First-principles data

- trigonal VTa₂NbN₄ (P3m1): SCAN (remark: doubtful: it includes the strain energy of another functional's geometry) heat of formation -0.91 eV atom⁻¹
- trigonal Ga₃NPAs (P3m1): DFT (PBE) heat of formation -0.16 eV atom⁻¹
- Mn5O8 (C2/m): DFT (PBEsol) heat of formation -1.74 eV atom⁻¹
- monoclinic TlGaSeTe (Cm): optB88-vdW (remark: doubtful: it includes the strain energy of another functional's geometry) heat of formation -0.31 eV atom⁻¹
- rhombohedral Nb₃CN₂ (R32): DFT (PBE) (remark: doubtful: it includes the strain energy of another functional's geometry) heat of formation -0.87 eV atom⁻¹
- tetragonal MnCoNi₆ (P4/mmm): SCAN (remark: doubtful: it includes the strain energy of another functional's geometry) heat of formation -0.10 eV atom⁻¹
- hexagonal Ta₃C₂Si (P6₃/mmc): DFT-LDA (remark: doubtful: it includes the strain energy of another functional's geometry) heat of formation -0.60 eV atom⁻¹
- orthorhombic ordered Ba₀.₅Ca₀.₅TiO₃ (Amm2): DFT (r2SCAN) heat of formation -3.40 eV atom⁻¹
- monoclinic ordered In₀.₅Al₁.₅O₃ (Cm): BLYP (remark: doubtful: it includes the strain energy of another functional's geometry) heat of formation -2.64 eV atom⁻¹
- tetragonal AgIn₂Sn₂ (I4mm): SevenNet-0 (machine-learned potential) heat of formation 0.00 eV atom⁻¹
- trigonal Ge₃C (P3m1): DFT (PBEsol) heat of formation 0.54 eV atom⁻¹
- orthorhombic VTaSe₄ (Cmmm): vdW-DF (remark: doubtful: it includes the strain energy of another functional's geometry) heat of formation -0.59 eV atom⁻¹
- orthorhombic In₃PAs₂ (Imm2): PBEsol+D3(BJ) heat of formation -0.15 eV atom⁻¹
- monoclinic C₃Si₃N₈ (Pm): DFT (PBE) (remark: doubtful: it includes the strain energy of another functional's geometry) heat of formation -0.09 eV atom⁻¹
- cubic NaSr₂O₆Cl (Fm-3m): DFT (PBE) (remark: doubtful: it includes the strain energy of another functional's geometry) heat of formation -1.18 eV atom⁻¹
- Dy3Mn6Si2 (I-42m): DFT (PBE) heat of formation -0.21 eV atom⁻¹
- orthorhombic GaAlBAs₃ (C222₁): MACE-MPA-0 (machine-learned potential) heat of formation -0.14 eV atom⁻¹
- orthorhombic CuGeSSe (Pmn2₁): rev-vdW-DF2 heat of formation -0.25 eV atom⁻¹
- InAl2P2As (P3m1): DFT (PBE) heat of formation -0.42 eV atom⁻¹
- orthorhombic ordered HfSe₀.₅S₀.₅ (Imm2): DFT (r2SCAN) heat of formation -1.50 eV atom⁻¹
- rhombohedral ScInGa₂O₆ (R3), 46% unlike-species pairs, R3 ordering: DFT (PBEsol) heat of formation -2.25 eV atom⁻¹
- ScPb2TaO6 (Pmm2): DFT-LDA (remark: doubtful: it includes the strain energy of another functional's geometry) heat of formation -2.75 eV atom⁻¹
- orthorhombic ordered Sn₀.₇₅Si₀.₂₅O₂ (Cmmm): rSCAN (remark: doubtful: it includes the strain energy of another functional's geometry) heat of formation -2.05 eV atom⁻¹
- stannite copper manganese tin sulfide: DFT-LDA heat of formation -0.47 eV atom⁻¹
- tetragonal RbCaScN₂ (P-4m2): MACE-MPA-0 (machine-learned potential) heat of formation -0.65 eV atom⁻¹
- CoMn (Pm-3m): PET-OMat-S (machine-learned potential) heat of formation -0.06 eV atom⁻¹
- Zn4SSeTe2 (R3m): MACE-MPA-0 (machine-learned potential) heat of formation -0.58 eV atom⁻¹
- cubic TiPd₂Hg (Fm-3m): DFT (PBEsol) heat of formation -0.41 eV atom⁻¹
- CuAu-ordered In₀.₅Ga₀.₅Sb: r2SCAN+D4 (remark: doubtful: it includes the strain energy of another functional's geometry) heat of formation -0.19 eV atom⁻¹
- orthorhombic BaSnTi₂O₆ (Amm2): DFT (PBE) heat of formation -2.67 eV atom⁻¹
- cubic CuAl₃ (Pm-3m): DFT (r2SCAN) heat of formation -0.03 eV atom⁻¹
- rhombohedral CoFe (R-3m): DFT (PBEsol) heat of formation 0.08 eV atom⁻¹